According to r²SCAN, Ba2Ag3GaGe4 [P-4m2] has a Ba 5d partial density of states at the Fermi level per eV per Ba atom of 0.39, an Ag 4d partial density of states at the Fermi level per eV per Ag atom of 0.11, a Ga 4s partial density of states at the Fermi level per eV per Ga atom of 0.091, a Ga 4p partial density of states at the Fermi level per eV per Ga atom of 0.16, a Ge 4s partial density of states at the Fermi level per eV per Ge atom of 0.045 and a Ge 4p partial density of states at the Fermi level per eV per Ge atom of 0.59.
At the r²SCAN level, WMo14Cr [P4/mmm] shows a heat of formation of 0.04 eV per atom.
At the r²SCAN level, Ba2CaZn6 [P6/mmm] shows a magnitude of the Ca quadrupole coupling constant of 0.213 MHz, a highest Ca NQR frequency of 0.046 MHz, a zz component of the Zn electric-field-gradient tensor in its principal axis system of 6.61 ×10²¹ V/m², an asymmetry parameter of the electric field gradient at Zn of 0.18, a magnitude of the Zn quadrupole coupling constant of 19.5 MHz and a highest Zn NQR frequency of 5.81 MHz.
According to r²SCAN+rVV10, TlAcSn2Cl8 [P-1] has a Sn 5s electron count per atom (filled states) of 1.8, a VBM-referenced center of mass of the occupied Sn 5s partial DOS of -4.33 eV, a Sn 5p electron count per atom (filled states) of 1.5, a Cl 3p electron count per atom (filled states) of 5.4 and a VBM-referenced center of mass of the occupied Cl 3p partial DOS of -2.22 eV.